Calculated properties

Within HSE06, Cu3CoNi4O8 (space group #166) (in the unit cell of Pd4CoCu3O8) (remark: doubtful) is found to have a magnetic moment per atom of 0.0 μB per atom.
Within PBEsol+D3, MgBaAsH (space group #129) is found to have a directionally averaged hole effective mass (harmonic mean) of 0.374 mₑ, a G_Hill of 28.04 GPa, a Young's modulus (Voigt–Reuss–Hill average) of 68.23 GPa, a C11 of 100.1 GPa and a C12 of 15.35 GPa.
Within AM05, CoVGe (space group #216) (remark: doubtful) is found to have a directionally averaged hole effective mass (harmonic mean) of 1.480 mₑ.
Within LDA, LiSeAsS (space group Cm) (+1% biaxial strain in the (100) plane) is found to have a calculated energy gap of 0.3 eV.
Y3CuSe6 (space group P-1) (+3% uniaxial strain along [001]) was studied in r²SCAN, where its calculated energy gap equals 0.0 eV.
C14H12O8S4 (space group #2) was studied in r²SCAN, where its electron effective mass m* equals 3.07 mₑ.
Within PBEsol, In3Zr2Sc (space group #65) is found to have a mean density of states in a window of roughly ±0.2 eV centred on EF of 0.781 states/eV per atom.
Hg2Zn2SSe2Te (space group #38) was studied in HSE06, where its average volume per atom equals 27 Å3/atom.
Within HSE06, NbPbNO2 (space group #123) is found to have a calculated lowest direct bandgap of 0.595 eV.
Within LAK, Be8CoIrAl2 (space group P-4m2) (+1% uniaxial strain along [100]) is found to have a directionally averaged hole effective mass (harmonic mean) of 0.295 mₑ.
Li5Ir6Al (space group Immm) (on the lattice of Mg5Ir6Al) was studied in r²SCAN, where its average nearest-neighbor distance ⟨dNN⟩ equals 2.571 Å and its mean first-shell distance at the Li site equals 2.788 Å.
Within rSCAN, Al6N5As (space group #146) (+1% equibiaxial strain in (0001), other strain components zero) is found to have an electron effective mass m* of 0.26 mₑ.
Within PBE+U, Fe2SrNaF7 (space group #74) is found to have a ΔHf of -3.1 eV per atom.
Within HSE12s, Cu15Co (space group #187) is found to have an average volume per atom of 12 Å3/atom.
Within r²SCAN+D3(BJ)-ATM, Al2W3O12 (space group Pbcn) is found to have an average volume per atom of 15 Å3/atom.
Al5Ti4Ir (space group #123) was studied in PBEsol, where its C33 equals 172.8 GPa, its C44 equals 119.4 GPa, its Poisson's ratio (Hill) equals 0.251, its polycrystalline longitudinal sound velocity equals 6.552 km/s, its polycrystalline shear wave velocity equals 3.779 km/s and its θD from the mean sound velocity equals 501.8 K.